Computed values

Within r²SCAN, Se in place of Si at the interface of MoSi2(001) on Si(110) (0.8×10¹⁴ per cm²) (remark: the contact is strongly strained; the reference site may not be converged; an idealized interface; this method failed its lab check) is found to have an E(impurity at interface) − E(impurity in bulk Si) of -1.45 eV and an interfacial segregation energy relative to bulk MoSi₂ of -1.58 eV.
Zn in place of Ge or Si at the interface of Ge on Si(111) (1.95×10¹⁴ per cm²) was studied in r²SCAN, where its E(impurity at interface) − E(impurity in bulk Si) equals -0.83 eV, its E(impurity at interface) − E(impurity in bulk Ge) equals 0.10 eV and its impurity energy in bulk germanium relative to bulk silicon equals -0.93 eV.
Zn in place of Ga or In at the interface of In0.25Ga0.75N on GaN(0001) (2.85×10¹⁴ per cm²) was studied in HSE, where its interfacial segregation energy relative to bulk GaN equals -0.13 eV, its interfacial segregation energy relative to bulk In₀.₂₅Ga₀.₇₅N equals 0.03 eV, its ΔE for solute transfer (bulk GaN → bulk In₀.₂₅Ga₀.₇₅N) equals -0.15 eV and its change in band lineup (In₀.₂₅Ga₀.₇₅N minus GaN) equals 0.15 eV.
Li as an interstitial at the interface of Si on Si0.75Ge0.25(001) (0.83×10¹⁴ per cm²) was studied in r²SCAN (remark: the alloy is an ordered stand-in), where its interfacial segregation energy relative to bulk Si₀.₇₅Ge₀.₂₅ equals 0.00 eV and its E(impurity at interface) − E(impurity in bulk Si) equals -0.03 eV.
Within r²SCAN, O_As at the Ag(110)/GaAs(110) interface (2.2×10¹⁴/cm²) (remark: an idealized interface; this method failed its lab check on Si and Ge) is found to have an interfacial segregation energy relative to bulk GaAs of -1.36 eV and a change in n-type Schottky barrier height (doped − undoped) of -0.08 eV.
Within r²SCAN, TiN(111)/GaN(10-10) interface with Mg substituted for Ga (0.76×10¹⁴/cm²) (remark: the reference site may not be converged; an idealized interface; this method failed its lab check on Si and Ge) is found to have an interfacial segregation energy relative to bulk GaN of -1.19 eV.
Within HSE, P in place of Ge at the interface of NiGe(001) on Ge(001) (1.03×10¹⁴ per cm²) (remark: the contact is strongly strained; the reference site may not be converged; an idealized interface; the same calculation in r2SCAN failed its lab check) is found to have an E(impurity at interface) − E(impurity in bulk Ge) of -1.03 eV, an interfacial segregation energy relative to bulk NiGe of -0.29 eV and a transfer energy from bulk Ge to bulk NiGe of -0.73 eV.
Ge_Ga at the Au(001)/GaAs(001) interface (0.78×10¹⁴/cm²) was studied in r²SCAN (remark: the reference site may not be converged; an idealized interface; this method failed its lab check on Si and Ge), where its interfacial segregation energy relative to bulk GaAs equals -0.82 eV.
Within r²SCAN, B in place of Si at the interface of CoSi2(110) on Si(110) (0.8×10¹⁴ per cm²) (remark: another sort of site lies lower; the contact is strongly strained; the reference site may not be converged; an idealized interface; this method failed its lab check) is found to have an E(impurity at interface) − E(impurity in bulk Si) of -0.53 eV and an interfacial segregation energy relative to bulk CoSi₂ of -1.38 eV.
Within r²SCAN, Mg in place of Al, Ga or In at the interface of In0.5Al0.5P on In0.5Ga0.5P(001) (0.78×10¹⁴ per cm²) is found to have an interfacial segregation energy relative to bulk In₀.₅Ga₀.₅P of 0.04 eV and an interfacial segregation energy relative to bulk In₀.₅Al₀.₅P of -0.13 eV.
Within r²SCAN, the Zn-for-Al or Zn-for-Ga substitution at the heterointerface of Al₀.₂₅Ga₀.₇₅N on (0001)-oriented GaN (2.85×10¹⁴/cm²) is found to have an interfacial segregation energy relative to bulk GaN of 0.00 eV, an interfacial segregation energy relative to bulk Al₀.₂₅Ga₀.₇₅N of -0.07 eV and a ΔE for solute transfer (bulk GaN → bulk Al₀.₂₅Ga₀.₇₅N) of 0.07 eV.
Within r²SCAN, Al substituting for Si at the C54-TiSi₂(010)/Si(001) interface (1.35×10¹⁴/cm²) (remark: the contact is strongly strained; the reference site may not be converged; an idealized interface; this method failed its lab check) is found to have an E(impurity at interface) − E(impurity in bulk Si) of -1.66 eV, an energy change on moving the dopant from bulk C54-phase TiSi₂ to the interface of -0.83 eV and a solution energy difference of the dopant, C54-TiSi₂ minus Si of -0.83 eV.
4H-SiC(0001) contacted by Ti(0001), with fluorine in an interstitial site at the interface (3.05×10¹⁴/cm²) was studied in r²SCAN (remark: the contact is strongly strained; the reference site may not be converged; a lone dopant may differ; an idealized interface; this method failed its lab check on Si and Ge), where its ΔE_seg from 4H-SiC equals -6.15 eV, its E(impurity at interface) − E(impurity in bulk Ti) equals -0.16 eV and its impurity energy difference between bulk Ti and bulk 4H-SiC, E(Ti) − E(4H-SiC) equals -5.99 eV.
Within r²SCAN, an interfacial Pb_Ge or Pb_Si defect in the Si₀.₅Ge₀.₅/Si(001) heterostructure (0.84×10¹⁴/cm²) (remark: the alloy is an ordered stand-in) is found to have an E(impurity at interface) − E(impurity in bulk Si) of -0.05 eV, an interfacial segregation energy relative to bulk Si₀.₅Ge₀.₅ of -0.02 eV and a shift in band alignment of Si₀.₅Ge₀.₅ with respect to silicon of 0.00 eV.
Within r²SCAN, the B-for-Ge or B-for-Si substitution at the heterointerface of SiO₂ on (001)-oriented Si₀.₅Ge₀.₅ (0.81×10¹⁴/cm²) (remark: an idealized interface; this method failed its lab check) is found to have an interfacial segregation energy relative to bulk Si₀.₅Ge₀.₅ of -0.35 eV.
Sb incorporated on the As sublattice at the In₀.₂₅Ga₀.₇₅As-on-GaAs(001) interface (1.56×10¹⁴/cm²) was studied in HSE, where its interfacial segregation energy relative to bulk GaAs equals 0.00 eV, its interfacial segregation energy relative to bulk In₀.₂₅Ga₀.₇₅As equals -0.03 eV, its ΔE for solute transfer (bulk GaAs → bulk In₀.₂₅Ga₀.₇₅As) equals 0.03 eV and its change in band lineup (In₀.₂₅Ga₀.₇₅As minus GaAs) equals 0.00 eV.
S in place of Si at the interface of SiO2 on Si(110), abrupt model (1.59×10¹⁴ per cm²) was studied in r²SCAN (remark: another sort of site lies lower; an idealized interface; this method failed its lab check), where its E(impurity at interface) − E(impurity in bulk Si) equals -1.84 eV and its electron potential energy step due to the dopant, SiO₂ side minus Si side equals -0.51 eV.
Within HSE, Pt in place of Mo at the interface of MoSi2(110) on Si(111) (1.95×10¹⁴ per cm²) (remark: another sort of site lies lower; a nearly equal site gives another shift; the contact is strongly strained; this method puts another site lower; a lone dopant may differ; an idealized interface; the same calculation in r2SCAN failed its lab check) is found to have an interfacial segregation energy relative to bulk MoSi₂ of -1.81 eV.
Si substituting for Ga at the As-terminated ErAs(001)/GaAs(001) interface (1.56×10¹⁴/cm²) was studied in HSE (remark: a nearly equal site gives another shift; the reference site may not be converged; a lone dopant may differ; an idealized interface; the same calculation in r2SCAN failed its lab check on Si and Ge), where its interfacial segregation energy relative to bulk GaAs equals -1.10 eV.
Pt/GaN junction, Pt(001) on GaN(0001), with Se_N at the interface (1.42×10¹⁴/cm²) was studied in r²SCAN (remark: the reference site may not be converged; a lone dopant may differ; an idealized interface; this method failed its lab check on Si and Ge), where its interfacial segregation energy relative to bulk GaN equals -2.23 eV.
P in place of Ge or Si at the interface of Ge on Si(110) (0.8×10¹⁴ per cm²) was studied in r²SCAN, where its E(impurity at interface) − E(impurity in bulk Si) equals 0.02 eV and its E(impurity at interface) − E(impurity in bulk Ge) equals -0.02 eV.
B replacing Ge or Si at the interface between Ge and the Si(001) substrate (1.69×10¹⁴/cm²) was studied in HSE, where its E(impurity at interface) − E(impurity in bulk Si) equals -0.39 eV, its E(impurity at interface) − E(impurity in bulk Ge) equals 0.13 eV and its impurity energy in bulk germanium relative to bulk silicon equals -0.52 eV.
interstitial H at the TiC(111)/4H-SiC(0001) interface (0.76×10¹⁴/cm²) was studied in r²SCAN (remark: a nearly equal site gives another shift; the reference site may not be converged; an idealized interface; this method failed its lab check on Si and Ge), where its ΔE_seg from 4H-SiC equals -2.25 eV and its interfacial segregation energy relative to bulk TiC equals -0.64 eV.
Cl interstitial at the Mo(110)/4H-SiC(0001) interface (1.22×10¹⁴/cm²) was studied in r²SCAN (remark: another sort of site lies lower; the contact is strongly strained; an idealized interface; this method failed its lab check on Si and Ge), where its ΔE_seg from 4H-SiC equals -7.49 eV, its E(impurity at interface) − E(impurity in bulk Mo) equals -4.55 eV and its impurity energy difference between bulk Mo and bulk 4H-SiC, E(Mo) − E(4H-SiC) equals -2.94 eV.